Simulation summary

Crystal; Symmetry; Theory; Heat of formation [eV atom⁻¹]
Fe6CN3; #1; DFT-r2SCAN; 0.1